## MoWS₄, freestanding sheet
DFT (r2SCAN) results
ionization potential (IP): 6.03 eV

## Ga₂TeSe (space group Cm, No. 8), freestanding sheet, 1 layer
r2SCAN+D3(BJ) results
remark: doubtful
ionization potential (IP): 5.53 eV

## LiOH (space group P4/nmm, No. 129), freestanding sheet, 1 layer
rev-vdW-DF2 results
ionization potential (IP): 5.26 eV

## 3R-InSe, freestanding sheet, 2 layers
PBE0@PBE results
ionization potential (IP): 6.32 eV